Computed values

We ran LAK on r²SCAN geometries on an O atom (neighbours Ga at 1.84 Å (which has 4 O), Zn at 1.91 Å (4 O), Zn at 1.91 Å (4 O); 3.47 Å from the defect) at an O vacancy holding one H (charge -1; as H on metal; the missing O was bonded to 2 Ga and 1 Zn; nearest metals In at 2.0 Å, In at 2.1 Å, In at 2.4 Å, Ga at 2.8 Å and Ga at 3.5 Å) in amorphous InGaZnO4 (remark: such values missed their lab check; a learned potential made the glass; it may ionize in a larger cell; metals trap two of the electrons, and in HSE06 such forms are almost never as stable as charge +1) and found that its ¹⁷O QCC (C_Q) is 4.21 MHz and its quadrupolar asymmetry is 0.72. We ran B2GP-PLYP-D3(BJ)//ωB97X-D3(BJ) on the gas-phase ion-pair formation e⁻ + OsMe3 → OsMe2⁺ + CH3⁻ + e⁻ (remark: not checked against measurements) and found that its thermochemical onset at 0 K is 10.18 eV. We ran r²SCAN+rVV10 on a shorted SrVO3(001)/KNbO3(001)/SrVO3(001) MFM stack (tetragonal P4mm ferroelectric, VO2 electrode termination) (17 cation planes thick, ending in KO, cubic perovskite SrVO3 strained to fit the film, abrupt single-domain model, at the interface that the polarization points away from) (remark: not checked against measurements) and found that its interfacial O–V contact density (O in the film, V in the electrode) is 6.3 per nm², its length of the shortest contact between oxygen in the film and vanadium in the electrode is 1.73 Å, its avg. contact length, film O to electrode V is 1.73 Å, its interfacial K–O contact density (K in the film, O in the electrode) is 25.4 per nm², its length of the shortest contact between potassium in the film and oxygen in the electrode is 2.80 Å and its ⟨d⟩ of K(film)–O(electrode) contacts is 2.80 Å. We ran PBE0-D3(BJ) on r²SCAN+rVV10 geometries on the reaction C=C + HF → C(F)-CH of one molecule with one C=C bond in hydrogen-containing amorphous carbon (36 at.% H, cell formula C96H54) (at one 1.34 Å bond picked as typical, with the attacked C bonded to 3 C, and the double bond's other C to 1 H and 2 C at angles of 118° and 118° to the bond) (remark: barely checked against measurements; the glass is a bond-switching model; probably about 0.2 eV too low, to judge by coupled cluster on molecules) and found that its energy of the transition state with respect to the separated reactants (free molecule and glass) is 2.06 eV and its E_act with respect to the molecule's most favorable state next to the bond is 0.89 eV. When an isolated slab with 3 metal-atom layers built from bulk P21/c HfO2 in the (001) orientation (nothing adsorbed on either face) is calculated with one-shot HSE06 on r²SCAN+rVV10 orbitals and geometries (remark: not checked against measurements; it may have no barrier to the lower form; only metastable; the k-mesh can miss a band edge), the ionization energy of the surface with the higher vacuum level is 8.16 eV, the ionization energy of the surface with the lower vacuum level is 7.92 eV, the E_vac − E_CBM at the surface with the higher vacuum level is 2.92 eV, the electron affinity relative to the lower of the film's two vacuum levels is 2.68 eV and the calculated bandgap (counting any surface states) is 5.24 eV. We ran ωB97M-V//ωB97X-D3(BJ) on dissociative electron attachment to gas-phase Zr(NH2) giving NH2⁻ and Zr (remark: not checked against measurements; a ground state's spin is unsure; an atom's spin-orbit lowering may be too small) and found that its thermochemical onset at 0 K is 3.29 eV. We ran transition-state theory on HSE06-D3(BJ)//r²SCAN+rVV10 on the etch step (*Si)2(*SiH)SiH + HCl(g) → (*Si)2SiHCl + *SiH2 (HCl breaking the Si-Si dimer bond; biaxially strained by +2%) on (2×1)-reconstructed Si(100) surface with each dimer atom capped by a single H (1.23 nm² surface cell) (remark: r2SCAN+rVV10 missed its lab check on barriers) and found that its log10 reaction rate (s⁻¹ per free site, from gas, 1 Torr, 25 °C) is -18.0, its log10 reaction rate (s⁻¹ per free site, from gas, 1 Torr, 250 °C) is -8.9, its log10 reaction rate (s⁻¹ per free site, from gas, 1 Torr, 600 °C) is -3.9, its log₁₀ of the surface reaction rate constant k (s⁻¹) from the adsorbed state at 25 °C is -12.3 and its log₁₀ of the surface reaction rate constant k (s⁻¹) from the adsorbed state at 250 °C is -2.4. We ran harmonic transition-state theory on optB88-vdW//rev-vdW-DF2 on SiH2OC(CH3)(CHC(CH3)(O))* → SiHOC(CH3)(CHC(CH3)(O))* + H* on the Ru/Si-terminated (110) surface of CsCl-type RuSi (remark: the same calculation in rev-vdW-DF2 missed its lab check on barriers) and found that its log10(k_f/s⁻¹) at 200 °C is 9.0, its log10(k_f/s⁻¹) at 300 °C is 9.8, its log10(k_f/s⁻¹) at 400 °C is 10.4 and its log10 of the reverse rate coefficient in s⁻¹ per surface site at 300 °C, for unit coverages of the reacting species is 10.6. We ran r²SCAN-D4//ωB97X-D3(BJ) on the gas-phase dissociative electron attachment e⁻ + SnF(dmamp) → Sn(dmamp) + F⁻ (dmamp: 1-dimethylamino-2-methyl-2-propoxo) (remark: not checked against measurements) and found that its thermochemical onset at 0 K is 2.21 eV. We ran r²SCAN ΔSCF on r²SCAN+rVV10 geometries on a surface Si atom (bonded to 4 Ni, and to Cl and Ti of the adsorbate; level with the adsorbate-free surface's top heavy atom; one of 2 alike) beside reacted TiCl4 (split into Cl3Ti (on Ni and Si) and Cl (on Si)) on bare NiSi (010) substrate (Pnma axes, b < a, c) (surface concentration Γ = 0.89 nm⁻²) (remark: its lab check passed, but had no case like this; the thin slab distorts; the surface is metastable, as it has a lower form; other products may be lower) and found that its BE(Si 2p3/2) relative to the Fermi edge with single-line experimental calibration is 99.88 eV, its Si 2p3/2 binding energy shift relative to the substrate peak is 0.32 eV, its initial-state part of BE(Si 2p3/2) − BE(substrate Si 2p3/2) is 0.29 eV and its final-state relaxation term in BE(Si 2p3/2) − BE(substrate Si 2p3/2) is 0.03 eV. We ran r²SCAN on HSE06 geometries on the (C_O + Cu_i) complex in alpha-quartz silica (charge 0, spin 1/2, about C1 symmetry, nucleus: Cu with 1 C at 1.82 Å and 1 O at 1.94 Å, part of the defect, 1.82 Å from the atom with the most spin) (remark: transition-metal guests' couplings missed their lab check; much of the isotropic part may be the PAW potential's error; the orbital term is left out, and may be large) and found that its ⁶³Cu isotropic hyperfine constant is -163 MHz. When an N dangling bond (backed by two Ga and one Al) with S in place of the N near the interface of Al2O3 on Al0.25Ga0.75N(0001) (1.3 Å into the Al0.25Ga0.75N from interface 2, the N face, (000-1), of Al0.25Ga0.75N against Al2O3) is calculated with r2SCAN meta-GGA (remark: one site in one model; not checked against measurements), the passivation reaction energy (negative if exothermic) exchanging atoms with orthorhombic S8 and N2 molecules (Fermi level at mid-gap of Al0.25Ga0.75N) is -1.28 eV. We ran r²SCAN+rVV10 on wurtzite GaN with Zn on 4.17% of the cation sites and O on 4.17% of the anion sites (stress-free, one quasi-random Ga46Zn2N46O2 cell) and found that its ρ is 6.127 g/cm3, its effective polar phonon wavenumber perpendicular to c is 545 1/cm and its effective polar phonon frequency along c is 523 1/cm. We ran one-shot HSE06 on r²SCAN+rVV10 orbitals and geometries on a free-standing rutile (P42/mnm) GeO2(001) slab with 3 cation layers (bare surfaces, constrained to its original symmetry) (remark: not checked against measurements; keeps its phase only while its symmetry is held; the k-mesh can miss a band edge) and found that its average bulk-based EA of the two surfaces is 4.96 eV. We ran PBE0-D3(BJ)//ωB97X-D3(BJ) on the gas-phase dissociative ionization e⁻ + RuMeCl3 → RuMeCl2 + Cl⁺ + 2 e⁻ (remark: not checked against measurements; a ground state's spin is unsure) and found that its thermochemical onset at 0 K is 15.50 eV. We ran r²SCAN+rVV10 on the removal of one surface atom as SO2(g) on monolayer MoS2, after replacing 8.6 S per nm² by 2 O each (1.40 nm² cell) (remark: not checked against measurements; a rebuilt layer, which a real surface needn't reach; an upper bound) and found that its removal energy of the most easily removed site found, with surface species providing any ligands is 0.48 eV.